DFT results

r2SCAN+U run on Pb2NiPdO6 (R3) finished: electrons per atom (filled shells, Pd 4d) = 7.9, band centre from the valence band top (filled shells, Pd 4d) = -4.46 eV, electrons per atom (filled shells, O 2p) = 4.9, band centre from the valence band top (filled shells, O 2p) = -3.64 eV
r2SCAN run on CrAm6Si2S14 (P3) finished: electrons per atom (filled shells, S 3p) = 4.5, band centre from the Fermi level (filled shells, S 3p) = -2.99 eV